Calculated properties

formula & theory & remark & activation energy (E$_a$) relative to the adsorbed reactant state [eV] \\
\hline
the reaction CCH2CCHCHCC* → CCHCHCC* + CH2C* on Ir(100) & rev-vdW-DF2 & this method missed its lab check; the barrier may be too low, as DFT didn't follow the whole path & 1.17 \\